First-principles data

Formula	Space group	System	lab value	Method	Remark	Result
Fe1 Sb1 Se1	P2_1/c	temperature: 300, doping: 20	-	r2SCAN	-	Fermi surface complexity factor at 300 K for an electron concentration of 10²⁰ cm⁻³ 2.9; peak σS² along the most favorable axis relative to σS² along the least favorable axis at equal n-type doping (300 K) 1.8; Fermi surface complexity factor at 300 K for a hole concentration of 10²⁰ cm⁻³ 2.9; best-to-worst-axis S²σ ratio at 300 K, at the hole concentration that maximizes the best-axis S²σ 3.3
In1 Pr1 Te2	R-3m	-	-	r²SCAN+rVV10	-	enthalpy of formation -1.16 eV/atom
Ag1 Au1 Se3 Te1	P2_1/m	-	-	r²SCAN+rVV10	-	crystal density 7.43 g/cm³; energy relative to competing phases 36 meV atom⁻¹; cohesive energy Ec 3.00 eV/atom
B1 Ca2 Pt6	Fm-3m	-	-	r2SCAN	-	enthalpy of formation -0.82 eV/atom
Ag1 Ga1 Se1 Te1	I2_12_12_1	-	-	r²SCAN+rVV10	-	calculated band gap 0.78 eV
1T-PtS2	-	-	formation enthalpy -108.8 kJ/mol, or -0.3759 eV/atom	rev-vdW-DF2	-	enthalpy of formation -0.41 eV/atom
Ag3 Cu5	P4/mmm	-	-	RPBE	on (001)	Cdl (RPBE) 17.0 μF/cm²; RPBE potential of zero charge U_PZC -0.58 V
TlIn7Te4Se16	I-4	-	-	G0W0 with spin-orbit coupling	-	calculated band gap 1.99 eV
Mn2 Si2 Y1	I4/mmm	-	-	r2SCAN	-	mean energy for a set of vacant lattice sites 2.43 eV
Ca3 Ir2 Mn2 O12	P1	-	-	r2SCAN	-	cell volume per atom 11.1 Å³ per atom
SrIr2Si2	I4/mmm	(001) surface	-	r2SCAN	-	vacuum work function 1.57 eV
cubic perovskite SrSiO3	-	neutral O-site vacancy	-	HSE06	-	vacancy-induced Δμ_tot 0.00 Bohr magnetons
CuPdAsSe2	P21/c	-	-	r2SCAN	-	crystal density 6.08 g/cm³; energy relative to competing phases 153 meV atom⁻¹; cohesive energy Ec 3.35 eV/atom; Fermi-level density of states 0.07 per eV per atom
As1 Gd2 O5	P4/n	-	-	r2SCAN	the magnetic order is undecided	largest site-resolved magnetic moment 6.85 Bohr magnetons; magnetisation μ0M 0.00 T; E(lowest non-FM order) − E(FM) -2 meV per magnetic atom
Mg8Sn8Sb15As	C2	-	-	HSE06	-	calculated band gap 0.95 eV
Magnéli phase Ti8O15	-	-	-	r²SCAN+U	-	crystal density 4.23 g/cm³; energy relative to competing phases 5 meV atom⁻¹
Ba3 Sn2	P4_32_12	-	-	HSE06 with spin-orbit coupling	-	ΔEg (smallest vertical gap minus band gap, HSE06 with SOC) 0.15 eV; HSE06 energy gap without minus with spin-orbit interaction 0.05 eV
Al2 Ni1 Se4	P-3m1	-	-	r²SCAN+rVV10	-	calculated band gap 1.33 eV
normal spinel MgAl2O4	-	-	-	HSE06's gap, shifted by Allen-Heine-Cardona theory (PBEsol) and a learned potential's expansion (of a structure that only it relaxed)	-	calculated 300 K electronic bandgap 6.42 eV
NdSbSe	Pnma	-	-	r2SCAN	4f moments left out	net magnetic moment μ 0.00 μB per atom
Na1 O3 Pb1 Rb1	C2/c	-	-	r2SCAN	-	crystal density 5.83 g/cm³; energy relative to competing phases 31 meV atom⁻¹; cohesive energy Ec 3.57 eV/atom
Mg3 S2 Se1	Cc	gap: HSE06	-	the Bethe-Salpeter equation (on r²SCAN's bands, from HSE06's gap)	-	first bright exciton energy (based on the HSE06 gap) 3.90 eV
langasite-type Ba3Ga3NbSi2O14	-	neutral O-site vacancy, at the O-rich extreme	-	HSE06	-	defect formation enthalpy ΔHf 4.63 eV
K2 Mn1 Se2	Ibam	-	-	r2SCAN	-	crystal density 3.22 g/cm³; energy relative to competing phases -39 meV atom⁻¹; cohesive energy Ec 3.30 eV/atom
Mg4Ti5NbO16	P1	-	-	r2SCAN	-	incompressibility 136 GPa
ordered Cd0.2Zn0.8Te	P3m1	Ag on the Cd site	-	r²SCAN+rVV10, against HSE06's band edges	with a trapped carrier that spread in a larger cell	EA − EV 0.56 eV; energy separation between the deepest defect level and the nearest band edge 0.56 eV
Ba3 O7 Ru2	I4/mmm	-	-	r2SCAN	-	contribution of {001} to the surface area of the equilibrium crystal shape (ECS) 51 %
Ba3 Lu2 O6	I4/mmm	-	-	r2SCAN	-	cell volume per atom 18.0 Å³ per atom
wurtzite InP	-	Ge on the P site	-	the study of a defect (r²SCAN, against HSE06's band edges)	-	formation energy of the defect with the Fermi level at mid-gap, under growth conditions that favour it 0.74 eV
Nb2 Si2 Ta1	P4/mbm	(221) slab	-	r2SCAN	-	vacuum work function 4.31 eV
HfTiN2	R-3m	dilute Zn solute	-	r2SCAN	-	ΔH_sol(Zn on Hf site) 1.20 eV; enthalpy of solution of Zn substituting for Hf at the solubility limit 1.20 eV; volume change per Zn atom substituting for Hf -2.7 Å³
Ca1 Li2 Pt3	P6/mmm	(0001) slab	-	r2SCAN	-	surface energy σ 1.05 J m⁻²